## tetragonal ordered Mg$_{0.5}$Zn$_{0.5}$Se (space group P-4m2, #115), La at the Mg position, an ordered alloy, in the growth that favours it most, with chemical potentials relative to the elements of -3.4 eV for La and -1.3 eV for Mg
r2SCAN+rVV10 with HSE06 band edges + a hydrogenic model with r2SCAN's band mass results
remark: not checked against measurements
defect formation energy ΔH$_D$,q (q = 0, E$_F$ = E$_V$): 2.79 eV

## rhombohedral barium metatitanate, Zr at the Ti position, in the growth that favours it most, with chemical potentials relative to the elements of -1.22 eV for Zr and -0.29 eV for Ti
r2SCAN with HSE06 band edges results
remark: not checked against measurements
defect formation energy ΔH$_D$,q (q = 0, E$_F$ = E$_V$): 0.10 eV
formation energy with the Fermi level at midgap: 0.10 eV